Computed values

Ti_5 on Si(111):CH3, one CH3 per outermost Si atom, lowest-energy geometry found, no chemical reaction with the support
functional: r2SCAN+rVV10
remark: this method missed its lab check; an atom lies within the surface; may include a change of the surface itself; includes the cost of raising sunken adatoms to the surface; rests on an intact structure that is metastable against reacting with the surface
cluster binding energy per atom vs. separated adatoms on the surface (positive = bound): 0.11 eV
detachment energy of one atom to an isolated adatom: 1.19 eV

GaAs(110)-supported Au_2 cluster (bare support), lowest-energy geometry found, no chemical reaction with the support
functional: r2SCAN+rVV10
remark: this method missed its lab check
cluster binding energy per atom vs. separated adatoms on the surface (positive = bound): 0.48 eV
detachment energy of one atom to an isolated adatom: 0.96 eV
per-atom energy with the bulk metal as zero: 0.87 eV
E_bind per atom, free-atom reference (positive = stable): 2.95 eV

a 5-atom Ag cluster on bare TiN(100), lowest form found, unreacted with the surface
functional: r2SCAN+rVV10
remark: this method missed its lab check; a larger cell may hold a lower, longer shape
cluster binding energy per atom vs. separated adatoms on the surface (positive = bound): 0.61 eV
detachment energy of one atom to an isolated adatom: 0.84 eV
per-atom energy with the bulk metal as zero: 0.99 eV
E_bind per atom, free-atom reference (positive = stable): 2.18 eV
energy cost of dividing into two surface-bound clusters with 3 and 2 atoms: 1.42 eV

4-atom Ni cluster on the bare (001) surface of tetragonal, β-Mo2N-type W2N, lowest-energy geometry found, no chemical reaction with the support
functional: r2SCAN+rVV10
remark: this method missed its lab check; rests on an intact structure that is metastable against reacting with the surface; the slab's magnetism may be an artefact; the surface is metastable, as it has a lower form
cluster binding energy per atom vs. separated adatoms on the surface (positive = bound): 0.02 eV
detachment energy of one atom to an isolated adatom: -0.13 eV
per-atom energy with the bulk metal as zero: 0.34 eV
E_bind per atom, free-atom reference (positive = stable): 4.51 eV
energy cost of dividing into two surface-bound clusters with 2 and 2 atoms: 0.77 eV

cluster of 3 Al atoms on the bare monoclinic HfO2(-111) surface, lowest-energy geometry found, no chemical reaction with the support
functional: DFT-PBEsol
remark: the same calculation in r2SCAN+rVV10 missed its lab check; rests on an intact structure that is metastable against reacting with the surface
cluster binding energy per atom vs. separated adatoms on the surface (positive = bound): 0.35 eV
detachment energy of one atom to an isolated adatom: 0.71 eV

a 2-atom W cluster on bare AlN(10-10), lowest form found, unreacted with the surface
functional: HSE06+D3(BJ)//r2SCAN+rVV10
remark: the same calculation in r2SCAN+rVV10 missed its lab check
cluster binding energy per atom vs. separated adatoms on the surface (positive = bound): 1.39 eV
detachment energy of one atom to an isolated adatom: 2.78 eV
E_bind per atom, free-atom reference (positive = stable): 4.78 eV

a 2-atom Sb cluster on a free monolayer of MoS2, with one top S in 16 missing, lowest form found, unreacted with the surface
functional: DFT-PBEsol
remark: the same calculation in r2SCAN+rVV10 missed its lab check; each separated part has a vacancy of its own; the flat form isn't level
cluster binding energy per atom vs. separated adatoms on the surface (positive = bound): -0.94 eV
detachment energy of one atom to an isolated adatom: -1.88 eV

Ru_4 cluster on graphene, lowest-energy geometry found, no chemical reaction with the support
functional: DFT-PBEsol
remark: the same calculation in r2SCAN+rVV10 missed its lab check
cluster binding energy per atom vs. separated adatoms on the surface (positive = bound): 1.79 eV
detachment energy of one atom to an isolated adatom: 2.68 eV
per-atom energy with the bulk metal as zero: 3.65 eV
E_bind per atom, free-atom reference (positive = stable): 4.12 eV
energy cost of dividing into two surface-bound clusters with 2 and 2 atoms: 4.05 eV

a 2-atom Co cluster on monolayer WSe2, lowest form found, unreacted with the surface
functional: DFT-PBEsol
remark: the same calculation in r2SCAN+rVV10 missed its lab check; an atom lies within the surface; rests on an intact structure that is metastable against reacting with the surface; the flat form isn't level
cluster binding energy per atom vs. separated adatoms on the surface (positive = bound): 0.49 eV
detachment energy of one atom to an isolated adatom: 0.99 eV
per-atom energy with the bulk metal as zero: 2.62 eV
E_bind per atom, free-atom reference (positive = stable): 3.20 eV

a 3-atom In cluster on Ru(0001), lowest form found, unreacted with the surface
functional: RPBE
remark: the same calculation in r2SCAN+rVV10 missed its lab check
cluster binding energy per atom vs. separated adatoms on the surface (positive = bound): 0.04 eV
detachment energy of one atom to an isolated adatom: 0.11 eV
E_bind per atom, free-atom reference (positive = stable): 2.74 eV

Pd ad-cluster of 4 atoms on Ta(110), lowest-energy geometry found, no chemical reaction with the support
functional: r2SCAN+rVV10
remark: this method missed its lab check
cluster binding energy per atom vs. separated adatoms on the surface (positive = bound): 0.04 eV
detachment energy of one atom to an isolated adatom: 0.10 eV
E_bind per atom, free-atom reference (positive = stable): 5.51 eV
energy cost of dividing into two surface-bound clusters with 2 and 2 atoms: 0.16 eV

a 6-atom Cu cluster on bare MgO(100), lowest form found, unreacted with the surface
functional: rev-vdW-DF2
remark: the same calculation in r2SCAN+rVV10 missed its lab check
cluster binding energy per atom vs. separated adatoms on the surface (positive = bound): 1.27 eV
detachment energy of one atom to an isolated adatom: 2.00 eV
per-atom energy with the bulk metal as zero: 1.29 eV
E_bind per atom, free-atom reference (positive = stable): 2.31 eV
energy cost of dividing into two surface-bound clusters with 4 and 2 atoms: 1.77 eV
energy cost of dividing into two surface-bound clusters with 3 and 3 atoms: 2.59 eV

Au_2 on one layer of hexagonal BN (h-BN), lowest-energy geometry found, no chemical reaction with the support
functional: HSE06+D3(BJ)//r2SCAN+rVV10
remark: the same calculation in r2SCAN+rVV10 missed its lab check
cluster binding energy per atom vs. separated adatoms on the surface (positive = bound): 1.24 eV
detachment energy of one atom to an isolated adatom: 2.48 eV
E_bind per atom, free-atom reference (positive = stable): 1.56 eV

Pd_4 on hydroxylated α-Al2O3(0001) (15.3 bridging OH nm⁻²), lowest-energy geometry found, no chemical reaction with the support
functional: r2SCAN+rVV10
remark: this method missed its lab check; a much lower form may have been missed
cluster binding energy per atom vs. separated adatoms on the surface (positive = bound): 1.07 eV
detachment energy of one atom to an isolated adatom: 2.30 eV
E_bind per atom, free-atom reference (positive = stable): 2.45 eV
energy cost of dividing into two surface-bound clusters with 2 and 2 atoms: 3.63 eV

Rh ad-cluster of 5 atoms on Ti(0001), lowest-energy geometry found, no chemical reaction with the support
functional: RPBE
remark: the same calculation in r2SCAN+rVV10 missed its lab check; a larger cell may hold a lower, longer shape; the slab's magnetism may be an artefact
cluster binding energy per atom vs. separated adatoms on the surface (positive = bound): -0.05 eV
detachment energy of one atom to an isolated adatom: -0.14 eV
per-atom energy with the bulk metal as zero: -1.12 eV
E_bind per atom, free-atom reference (positive = stable): 6.11 eV
energy cost of dividing into two surface-bound clusters with 3 and 2 atoms: -0.09 eV

Mg ad-cluster of 5 atoms on W(110), lowest-energy geometry found, no chemical reaction with the support
functional: RPBE
remark: the same calculation in r2SCAN+rVV10 missed its lab check
cluster binding energy per atom vs. separated adatoms on the surface (positive = bound): 0.10 eV
detachment energy of one atom to an isolated adatom: 0.20 eV
per-atom energy with the bulk metal as zero: -0.53 eV
E_bind per atom, free-atom reference (positive = stable): 1.86 eV
energy cost of dividing into two surface-bound clusters with 3 and 2 atoms: 0.24 eV

Al_5 cluster on α-cristobalite SiO2(101) with 4.9 single silanols per nm², lowest-energy geometry found, no chemical reaction with the support
functional: rev-vdW-DF2
remark: the same calculation in r2SCAN+rVV10 missed its lab check; rests on an intact structure that is metastable against reacting with the surface
cluster binding energy per atom vs. separated adatoms on the surface (positive = bound): 1.21 eV
per-atom energy with the bulk metal as zero: 1.44 eV
E_bind per atom, free-atom reference (positive = stable): 1.91 eV
energy cost of dividing into two surface-bound clusters with 3 and 2 atoms: 2.46 eV

Sn_6 cluster on bare TaN(100) with a distorted cubic structure of the substrate, lowest-energy geometry found, no chemical reaction with the support
functional: DFT-PBEsol
remark: the same calculation in r2SCAN+rVV10 missed its lab check; a soft, vacancy-free slab, unlike the real crystal
cluster binding energy per atom vs. separated adatoms on the surface (positive = bound): 0.05 eV
detachment energy of one atom to an isolated adatom: 0.14 eV
energy cost of dividing into two surface-bound clusters with 4 and 2 atoms: 0.08 eV
energy cost of dividing into two surface-bound clusters with 3 and 3 atoms: 0.15 eV

1T-HfS2-monolayer-supported W2 cluster, lowest-energy geometry found, no chemical reaction with the support
functional: rev-vdW-DF2
remark: the same calculation in r2SCAN+rVV10 missed its lab check; rests on an intact structure that is metastable against reacting with the surface
cluster binding energy per atom vs. separated adatoms on the surface (positive = bound): -0.33 eV
detachment energy of one atom to an isolated adatom: -0.66 eV
per-atom energy with the bulk metal as zero: 3.96 eV
E_bind per atom, free-atom reference (positive = stable): 4.78 eV

ZrN(100)-supported Ni_2 cluster (bare support), lowest-energy geometry found, no chemical reaction with the support
functional: RPBE
remark: the same calculation in r2SCAN+rVV10 missed its lab check
cluster binding energy per atom vs. separated adatoms on the surface (positive = bound): 0.39 eV
detachment energy of one atom to an isolated adatom: 0.79 eV
per-atom energy with the bulk metal as zero: 1.00 eV
E_bind per atom, free-atom reference (positive = stable): 3.14 eV

a 3-atom W cluster on bare wurtzite ZnO(10-10), lowest form found, unreacted with the surface
functional: r2SCAN+rVV10
remark: this method missed its lab check; rests on an intact structure that is metastable against reacting with the surface
cluster binding energy per atom vs. separated adatoms on the surface (positive = bound): 2.11 eV
detachment energy of one atom to an isolated adatom: 3.01 eV
per-atom energy with the bulk metal as zero: 3.51 eV
E_bind per atom, free-atom reference (positive = stable): 4.85 eV

Au_2 adsorbed on pristine β-Si3N4(0001), lowest-energy geometry found, no chemical reaction with the support
functional: HSE06+D3(BJ)//r2SCAN+rVV10
remark: the same calculation in r2SCAN+rVV10 missed its lab check; the surface is metastable, as it has a lower form; the flat form isn't level
cluster binding energy per atom vs. separated adatoms on the surface (positive = bound): 0.54 eV
detachment energy of one atom to an isolated adatom: 1.08 eV
E_bind per atom, free-atom reference (positive = stable): 3.04 eV

a 5-atom Ta cluster on bare β-Mo2N(001), lowest form found, unreacted with the surface
functional: DFT-PBEsol
remark: the same calculation in r2SCAN+rVV10 missed its lab check; rests on an intact structure that is metastable against reacting with the surface
cluster binding energy per atom vs. separated adatoms on the surface (positive = bound): 0.73 eV
detachment energy of one atom to an isolated adatom: 0.89 eV
per-atom energy with the bulk metal as zero: 1.14 eV
E_bind per atom, free-atom reference (positive = stable): 7.80 eV
energy cost of dividing into two surface-bound clusters with 3 and 2 atoms: 2.00 eV

Cu_5 cluster on Ge(100)-(2×1) with H on both dimer atoms, one apiece, lowest-energy geometry found, no chemical reaction with the support
functional: rev-vdW-DF2
remark: the same calculation in r2SCAN+rVV10 missed its lab check; an atom lies within the surface; includes the cost of raising sunken adatoms to the surface; rests on an intact structure that is metastable against reacting with the surface
cluster binding energy per atom vs. separated adatoms on the surface (positive = bound): 0.75 eV

a 2-atom Al cluster on 4H-SiC(0001), with one H on each top Si atom, lowest form found, unreacted with the surface
functional: r2SCAN+rVV10
remark: this method missed its lab check
cluster binding energy per atom vs. separated adatoms on the surface (positive = bound): 0.79 eV
detachment energy of one atom to an isolated adatom: 1.58 eV
per-atom energy with the bulk metal as zero: 2.65 eV
E_bind per atom, free-atom reference (positive = stable): 1.09 eV

Cu ad-cluster of 6 atoms on Rh(111), lowest-energy geometry found, no chemical reaction with the support
functional: RPBE
remark: the same calculation in r2SCAN+rVV10 missed its lab check
cluster binding energy per atom vs. separated adatoms on the surface (positive = bound): 0.32 eV
detachment energy of one atom to an isolated adatom: 0.47 eV
per-atom energy with the bulk metal as zero: 0.14 eV
E_bind per atom, free-atom reference (positive = stable): 2.90 eV
energy cost of dividing into two surface-bound clusters with 4 and 2 atoms: 0.71 eV
energy cost of dividing into two surface-bound clusters with 3 and 3 atoms: 0.65 eV

a 4-atom Rh cluster on monolayer MoSe2, lowest form found, unreacted with the surface
functional: HSE06+D3(BJ)//r2SCAN+rVV10
remark: the same calculation in r2SCAN+rVV10 missed its lab check
cluster binding energy per atom vs. separated adatoms on the surface (positive = bound): 0.57 eV
E_bind per atom, free-atom reference (positive = stable): 3.07 eV

4-atom cobalt nucleus on clean WC(0001) (W-terminated), lowest-energy geometry found, no chemical reaction with the support
functional: r2SCAN+rVV10
remark: this method missed its lab check
cluster binding energy per atom vs. separated adatoms on the surface (positive = bound): 0.08 eV
detachment energy of one atom to an isolated adatom: 0.13 eV
E_bind per atom, free-atom reference (positive = stable): 4.52 eV
energy cost of dividing into two surface-bound clusters with 2 and 2 atoms: 0.61 eV

Ta ad-cluster of 6 atoms on Mo(110), lowest-energy geometry found, no chemical reaction with the support
functional: DFT-PBEsol
remark: the same calculation in r2SCAN+rVV10 missed its lab check
cluster binding energy per atom vs. separated adatoms on the surface (positive = bound): 0.76 eV
detachment energy of one atom to an isolated adatom: 1.20 eV
per-atom energy with the bulk metal as zero: 0.46 eV
E_bind per atom, free-atom reference (positive = stable): 8.47 eV
energy cost of dividing into two surface-bound clusters with 4 and 2 atoms: 1.18 eV
energy cost of dividing into two surface-bound clusters with 3 and 3 atoms: 1.44 eV

2-atom Ir nucleus on Ir(111) (homoepitaxy), lowest-energy geometry found, no chemical reaction with the support
functional: DFT-PBEsol
remark: the same calculation in r2SCAN+rVV10 missed its lab check
cluster binding energy per atom vs. separated adatoms on the surface (positive = bound): 0.43 eV
detachment energy of one atom to an isolated adatom: 0.86 eV
per-atom energy with the bulk metal as zero: 1.81 eV
E_bind per atom, free-atom reference (positive = stable): 6.56 eV

InP(110)-supported Al_4 cluster (bare support), lowest-energy geometry found, no chemical reaction with the support
functional: DFT-PBEsol
remark: the same calculation in r2SCAN+rVV10 missed its lab check; may include a change of the surface itself; rests on an intact structure that is metastable against reacting with the surface; the flat form isn't level
cluster binding energy per atom vs. separated adatoms on the surface (positive = bound): 0.43 eV
detachment energy of one atom to an isolated adatom: 0.81 eV
per-atom energy with the bulk metal as zero: 0.69 eV
E_bind per atom, free-atom reference (positive = stable): 3.12 eV
energy cost of dividing into two surface-bound clusters with 2 and 2 atoms: 1.19 eV

a 6-atom Ag cluster on Ag(111), lowest form found, unreacted with the surface
functional: DFT-PBEsol
remark: the same calculation in r2SCAN+rVV10 missed its lab check
cluster binding energy per atom vs. separated adatoms on the surface (positive = bound): 0.31 eV
detachment energy of one atom to an isolated adatom: 0.48 eV
per-atom energy with the bulk metal as zero: 0.44 eV
E_bind per atom, free-atom reference (positive = stable): 2.65 eV
energy cost of dividing into two surface-bound clusters with 4 and 2 atoms: 0.79 eV
energy cost of dividing into two surface-bound clusters with 3 and 3 atoms: 0.96 eV